glassy InGaZnO4, H atom (of a hydroxyl; nearest O at 0.971 and 2.13 Å; its O has Ga at 1.89 Å (which has 4 O), Zn at 2.01 Å (5 O)) at interstitial H (charge +1; as a hydroxyl; nearest metals Zn at 2.2 Å, Ga at 2.4 Å, In at 2.7 Å, Ga at 2.8 Å and In at 2.9 Å)
functional: HSE06 on r2SCAN geometries
remark: such values missed their lab check, which had only other elements; a learned potential made the glass
quadrupole coupling C_Q of ²H: 0.284 MHz
field-gradient asymmetry η: 0.04